Simulation summary

formula  symmetry  system  theory  result
V₂Ru  -  (0001) slab, approx. thickness: 13 Å, orientation: {111} (parent cubic basis), substitution: Cr for outermost V  DFT (r2SCAN)  DOS near E_F (about ±0.2 eV) 0.778 states/eV per atom
Ta3WMn2  P4/mmm  (101) surface, 11.7 Å film  SOGGA  DOS near E_F (about ±0.2 eV) 0.765 states/eV per atom; electron spin polarization in an energy window around E_F -1.60 %